HSE06 ΔSCF on r2SCAN+rVV10 geometries predicts that a surface Zn atom (bonded to 3 O, and to Cl of the adsorbate; 1.5 Å below the adsorbate-free surface's top heavy atom; one of 2 alike) beside reacted HCl (split into Cl (on Zn) and H (on O)) on bare amorphous InGaZnO4 (coverage 0.86 per nm²) (remark: its lab check passed, but had no case like this; one small patch, and a learned potential made the glass; other products may be lower) has a ΔE_B(Zn 2p3/2) relative to the substrate line of 0.33 eV.